aqueous cleavage of the Si-Si bond of Si(OH)-Si under the dimer of a nine-atom cage cut from Si(100) and capped with H (a cluster model of silicon) by water, 3 additional explicit water molecules, pure water, direct pathway without an adduct
functional: B3LYP-D4/C-PCM
remark: this method missed its lab check
ΔG(lower → upper point) at T = 25 °C using the barrier-determining pair from ωB97M-V: 102.7 kJ/mol

hydrolysis of the Si–Cl bond of SiCl$_3$-Cl in water, model with 3 extra explicit waters, reacting associatively in pure water
functional: B3LYP-D4/C-PCM
remark: this method missed its lab check
ΔG(lower → upper point) at T = 25 °C using the barrier-determining pair from ωB97M-V: 52.5 kJ/mol

the aqueous cleavage of the Si-O bond of Si(OH)2F-OSiH3 (a cluster model of SiO2) by OH⁻, 3 further explicit waters, etchant at 1 mol/L, associative path
functional: B3LYP-D4/C-PCM
remark: this method missed its lab check
ΔG(lower → upper point) at T = 25 °C using the barrier-determining pair from ωB97M-V: 66.7 kJ/mol

Si(SiH$_3$)$_3$-F + OH⁻ (Si-F cleavage in water, cluster model of halogen-etched Si), 1 further explicit water, etchant at 1 mol/L, associative path
functional: B3LYP-D4/C-PCM
remark: this method missed its lab check; rough, as its top isn't a saddle; with so few waters the separated reactants lie too high, so the etchant seems too reactive
ΔG(lower → upper point) at T = 25 °C using the barrier-determining pair from ωB97M-V: 31.7 kJ/mol

aqueous-phase Si-C bond scission by acidic hydrolysis (H$_3$O⁺) in the Si(OH)$_3$-CH$_2$SiH$_3$ cluster model of SiC or SiCO, 1 further explicit water, etchant at 1 mol/L, dissociative path
functional: B3LYP-D4/C-PCM
remark: this method missed its lab check; with so few waters the separated reactants lie too high, so the etchant seems too reactive
ΔG(lower → upper point) at T = 25 °C using the barrier-determining pair from ωB97M-V: 151.4 kJ/mol

Ge(OSiH$_3$)$_3$-SiH$_3$ + H$_2$O$_2$ reaction in water (Ge–Si bond oxidation, cluster model of SiGe under native oxide), 3 additional explicit water molecules, 1 M etchant, stepwise oxidation
functional: B3LYP-D4/C-PCM
remark: this method missed its lab check; ωB97M-V's barriers for Ge and SiGe are far above those from measured etch rates
ΔG(lower → upper point) at T = 25 °C using the barrier-determining pair from ωB97M-V: 71.9 kJ/mol

oxidation of the Ge–Ge bond in the Ge model cluster Ge(GeH$_3$)(OH)$_2$-GeH$_3$ by aqueous HOCl, 3 additional explicit water molecules, 1 M etchant, stepwise oxidation
functional: B3LYP-D4/C-PCM
remark: this method missed its lab check; B3LYP-D4 and ωB97M-V disagree, so the saddle may be misplaced; ωB97M-V's barriers for Ge and SiGe are far above those from measured etch rates
ΔG(lower → upper point) at T = 25 °C using the barrier-determining pair from ωB97M-V: 66.5 kJ/mol

the aqueous cleavage of the Si-Si bond of Si(GeH3)2(OH)-SiH3 (a cluster model of SiGe) by water, 3 further explicit waters, in pure water, direct path with no adduct
functional: B3LYP-D4/C-PCM
remark: this method missed its lab check
ΔG(lower → upper point) at T = 25 °C using the barrier-determining pair from ωB97M-V: 115.6 kJ/mol

SiH(SiH$_3$)$_2$-Cl + HF$_2$⁻ (Si-Cl cleavage in water, cluster model of halogen-etched Si), extra explicit waters: 3, etchant: 1 M, mechanism: associative
functional: B3LYP-D4/C-PCM
remark: this method missed its lab check; rough, as its top isn't a saddle
ΔG(lower → upper point) at T = 25 °C using the barrier-determining pair from ωB97M-V: 32.4 kJ/mol

aqueous cleavage of the Ti-N bond of Ti(OOH)(OH)2-NHTi(OH)3 (a cluster model of titanium nitride in peroxide) by HF2⁻, with 3 extra explicit water molecules and 1 M etchant, route where the new group first attaches to the metal
functional: B3LYP-D4/C-PCM
remark: this method missed its lab check; the metal has fewer neighbors than in many solids, so may react far more easily than its film; the metal may hold too few waters; ωB97M-V's barriers on metals are below measured ones; forms with a further bridge, which can be much lower, were left out
ΔG(lower → upper point) at T = 25 °C using the barrier-determining pair from ωB97M-V: 26.0 kJ/mol

the aqueous cleavage of the Si-O bond of SiF3-OB(OH)2 (a cluster model of borosilicate glass) by HF2⁻, 3 further explicit waters, etchant at 1 mol/L, associative path
functional: B3LYP-D4/C-PCM
remark: this method missed its lab check
ΔG(lower → upper point) at T = 25 °C using the barrier-determining pair from ωB97M-V: 20.7 kJ/mol

aqueous cleavage of the B-O bond of B(OH)2-OPO(OH)2 (a cluster model of borophosphosilicate glass) by water, model with 3 extra explicit waters, reacting associatively in pure water
functional: B3LYP-D4/C-PCM
remark: this method missed its lab check
ΔG(lower → upper point) at T = 25 °C using the barrier-determining pair from ωB97M-V: 25.7 kJ/mol

the aqueous cleavage of the W-O bond of WO2(OH)-OWO2OH (a cluster model of WO3) by H3PO4, 3 further explicit waters, etchant at 1 mol/L, a path on which the metal first binds the new group
functional: B3LYP-D4/C-PCM
remark: this method missed its lab check; rough, as its top isn't a saddle; the metal has fewer neighbors than in many solids, so may react far more easily than its film; the metal may hold too few waters; ωB97M-V's barriers on metals are below measured ones; forms with a further bridge, which can be much lower, were left out
ΔG(lower → upper point) at T = 25 °C using the barrier-determining pair from ωB97M-V: 16.0 kJ/mol

breaking of the silicon–germanium bond of SiH$_2$(GeH$_3$)-GeH$_3$, a cluster mimicking SiGe, by the F⁻ anion with the NH$_4$⁺ cation in water, 1 M pre-complexed etchant, +3 explicit H2O, direct reaction, no adduct formed
functional: B3LYP-D4/C-PCM
remark: this method missed its lab check; rough, as its top isn't a saddle; a lower path may exist; ωB97M-V's barriers for Ge and SiGe are far above those from measured etch rates
ΔG(lower → upper point) at T = 25 °C using the barrier-determining pair from ωB97M-V: 113.6 kJ/mol

In–P oxidation by Cl$_2$(aq) in InP modeled as the In(OH)$_2$(H$_2$O)-PH$_2$ cluster, 3 additional explicit water molecules, 1 M etchant, stepwise oxidation
functional: B3LYP-D4/C-PCM
remark: this method missed its lab check; rough, as its top isn't a saddle; the metal has fewer neighbors than in many solids, so may react far more easily than its film; the metal may hold too few waters; ωB97M-V's barriers on metals are below measured ones
ΔG(lower → upper point) at T = 25 °C using the barrier-determining pair from ωB97M-V: -2.9 kJ/mol

Ge–Te oxidation by Br$_2$(aq) in GeTe modeled as the GeH$_2$(OH)-TeGeH$_3$ cluster, 3 additional explicit water molecules, 1 M etchant, stepwise oxidation
functional: B3LYP-D4/C-PCM
remark: this method missed its lab check; rough, as its top isn't a saddle
ΔG(lower → upper point) at T = 25 °C using the barrier-determining pair from ωB97M-V: 20.8 kJ/mol

Si nitride Si-N scission by H$_2$SO$_4$ (SiF$_3$-N(SiH$_3$)$_2$ cluster, aqueous phase), 3 more waters included explicitly, 1 mol dm⁻³ etchant with its components already associated, proceeds associatively
functional: B3LYP-D4/C-PCM
remark: this method missed its lab check; ωB97M-V's Si-N barriers are far below those from measured etch rates
ΔG(lower → upper point) at T = 25 °C using the barrier-determining pair from ωB97M-V: 46.5 kJ/mol

Sn–N bond-breaking step in wet etching of surface-oxidized tin nitride by aqueous HF with H$_3$O⁺ (Sn(OH)$_3$-NHSn(OH)$_3$ cluster), 3 extra explicit H2O, [preassociated etchant] = 1 M, via initial coordination of the entering group to the metal
functional: B3LYP-D4/C-PCM
remark: this method missed its lab check; the metal has fewer neighbors than in many solids, so may react far more easily than its film; the metal may hold too few waters; ωB97M-V's barriers on metals are below measured ones; forms with a further bridge, which can be much lower, were left out
ΔG(lower → upper point) at T = 25 °C using the barrier-determining pair from ωB97M-V: 71.8 kJ/mol

aqueous Ge–Ge hydrolysis of the germanium model cluster Ge(GeH$_3$)(OH)$_2$–GeH$_3$, model with 3 extra explicit waters, reacting associatively in pure water
functional: B3LYP-D4/C-PCM
remark: this method missed its lab check; ωB97M-V's barriers for Ge and SiGe are far above those from measured etch rates
ΔG(lower → upper point) at T = 25 °C using the barrier-determining pair from ωB97M-V: 141.3 kJ/mol

reaction of the HF$_2$⁻ anion with Si(OH)$_3$–OSi(OH)$_3$ (model compound for SiO$_2$) that cleaves the Si–O linkage in water, extra explicit waters: 3, etchant: 1 M, mechanism: associative
functional: B3LYP-D4/C-PCM
remark: this method missed its lab check
ΔG(lower → upper point) at T = 25 °C using the barrier-determining pair from ωB97M-V: 53.8 kJ/mol

H$_3$PO$_4$-assisted hydrolysis of the Si–O bond in the silicon oxynitride cluster model SiF$_3$-OSi(NH$_2$)$_3$ in aqueous solution, extra explicit waters: 3, etchant: 1 M, mechanism: associative
functional: B3LYP-D4/C-PCM
remark: this method missed its lab check
ΔG(lower → upper point) at T = 25 °C using the barrier-determining pair from ωB97M-V: 29.3 kJ/mol

H$_2$SO$_4$ attack on a Si(OH)$_3$-OSi(OH)$_3$ cluster representing SiO$_2$ with Si–O bond rupture in aqueous medium, 3 more waters included explicitly, 1 mol dm⁻³ etchant with its components already associated, proceeds associatively
functional: B3LYP-D4/C-PCM
remark: this method missed its lab check
ΔG(lower → upper point) at T = 25 °C using the barrier-determining pair from ωB97M-V: 62.7 kJ/mol

scission of the germanium–oxygen bond in GeF$_3$-OSiH$_3$ (a molecular model for the oxide of SiGe) by HCl in water, 3 more waters included explicitly, 1 mol dm⁻³ etchant with its components already associated, proceeds associatively
functional: B3LYP-D4/C-PCM
remark: this method missed its lab check
ΔG(lower → upper point) at T = 25 °C using the barrier-determining pair from ωB97M-V: 33.6 kJ/mol

the aqueous cleavage of the Si-O bond of Si(NH2)(OH)2-OSiH3 (a cluster model of silicon oxynitride) by acid hydrolysis with H3O⁺, 3 further explicit waters, etchant at 1 mol/L, associative path
functional: B3LYP-D4/C-PCM
remark: this method missed its lab check; probably overstates the barrier, as another protonated group would leave first
ΔG(lower → upper point) at T = 25 °C using the barrier-determining pair from ωB97M-V: 31.9 kJ/mol

hydrolytic cleavage of the silicon–oxygen bond of the SiO$_2$ model compound Si(OH)$_2$F-OSiH$_3$ facilitated by aqueous HF, extra explicit waters: 3, etchant: 1 M, mechanism: associative
functional: B3LYP-D4/C-PCM
remark: this method missed its lab check
ΔG(lower → upper point) at T = 25 °C using the barrier-determining pair from ωB97M-V: 70.6 kJ/mol

reaction in water in which H$_2$O$_2$, acting with HCl, oxidizes the Si–Ge bond of Si(GeH$_3$)(OH)$_2$-GeH$_3$ (a molecular model of SiGe), 3 additional explicit water molecules, 1 M preassociated etchant, stepwise oxidation
functional: B3LYP-D4/C-PCM
remark: this method missed its lab check; ωB97M-V's barriers for Ge and SiGe are far above those from measured etch rates
ΔG(lower → upper point) at T = 25 °C using the barrier-determining pair from ωB97M-V: 76.3 kJ/mol

the aqueous cleavage of the Si-N bond of Si(OH)3-NHSiH3 (a cluster model of silicon nitride) by water (helped by ethylenediamine), 3 further explicit waters, etchant at 1 mol/L, associative path
functional: B3LYP-D4/C-PCM
remark: this method missed its lab check; ωB97M-V's Si-N barriers are far below those from measured etch rates
ΔG(lower → upper point) at T = 25 °C using the barrier-determining pair from ωB97M-V: 66.2 kJ/mol

aqueous cleavage of the Si-N bond of Si(OH)3-NHSiH3 (a cluster model of silicon nitride) by acetic acid, extra explicit waters: 3, etchant: 1 M, mechanism: associative
functional: B3LYP-D4/C-PCM
remark: this method missed its lab check; ωB97M-V's Si-N barriers are far below those from measured etch rates
ΔG(lower → upper point) at T = 25 °C using the barrier-determining pair from ωB97M-V: 40.1 kJ/mol

reaction of the NH$_2$O⁻ anion with Si(OSiH$_3$)(OH)$_2$–OSiH$_3$ (model compound for SiO$_2$) that cleaves the Si–O linkage in water, extra explicit waters: 3, etchant: 1 M, mechanism: associative
functional: B3LYP-D4/C-PCM
remark: this method missed its lab check
ΔG(lower → upper point) at T = 25 °C using the barrier-determining pair from ωB97M-V: 75.0 kJ/mol

aqueous cleavage of the Si-O bond of Si(OSiH3)2(OH)-OSiH3 (a cluster model of SiO2) by water (helped by acetic acid), extra explicit waters: 3, etchant: 1 M, mechanism: associative
functional: B3LYP-D4/C-PCM
remark: this method missed its lab check
ΔG(lower → upper point) at T = 25 °C using the barrier-determining pair from ωB97M-V: 86.9 kJ/mol

F⁻-induced Si–C bond rupture in Si(OH)$_3$-CH$_2$CH$_2$SiH$_3$ (a molecular model of SiC or SiCO) in aqueous media, extra explicit waters: 3, etchant: 1 M, mechanism: associative
functional: B3LYP-D4/C-PCM
remark: this method missed its lab check
ΔG(lower → upper point) at T = 25 °C using the barrier-determining pair from ωB97M-V: 190.4 kJ/mol

the aqueous cleavage of the Sn-O bond of Sn(OH)2F-OSn(OH)3 (a cluster model of SnO2) by HF with H3O⁺, 3 further explicit waters, etchant at 1 mol/L, its parts already together, a path on which the metal first binds the new group
functional: B3LYP-D4/C-PCM
remark: this method missed its lab check; the metal has fewer neighbors than in many solids, so may react far more easily than its film; the metal may hold too few waters; ωB97M-V's barriers on metals are below measured ones; forms with a further bridge, which can be much lower, were left out
ΔG(lower → upper point) at T = 25 °C using the barrier-determining pair from ωB97M-V: 63.5 kJ/mol